Calculated properties

crystal & symmetry & case & theory & result \\
\hline
PbRuO₃ & Pm-3m, no. 221 & - & DFT-PBE & energy of formation -0.93 eV per atom \\
AgCu₂Ga & P4/mmm, no. 123 & +3% biaxial strain in the (001) plane & DFT-r2SCAN & lattice constant a 3.046 Å; lattice constant c 5.973 Å; density 9.133 g/cm³; mean distance to the nearest neighbour 2.584 Å; shortest distance from Ga to its first shell of neighbours 2.544 Å; longest distance from Ga to its first shell of neighbours 2.544 Å \\